| crystal | space group | method | result |
|---|---|---|---|
| Rb₃Ag₂FeF₉ | P-3m1 | r2SCAN+U | calculated electronic band gap 0.00 eV |
| Sn₄As₃Se | C2/m | r2SCAN+rVV10 | bulk elastic modulus 70 GPa |
| RhCuSb₆ | C2/m | r2SCAN+rVV10 | free-carrier plasma frequency 3.11 eV; root-mean-square Fermi velocity 4.91 ×10⁵ m/s; ρλ 26.9 ×10⁻¹⁶ Ω m²; minimum plasma frequency 2.80 eV; maximum plasma frequency 3.33 eV; resistivity × MFP along the best axis 23.4 ×10⁻¹⁶ Ω m² |
| K3Lu(PO4)2 | P21/m | HSE06 | calculated minimum direct band gap 6.87 eV; calculated band gap with SOC 6.87 eV |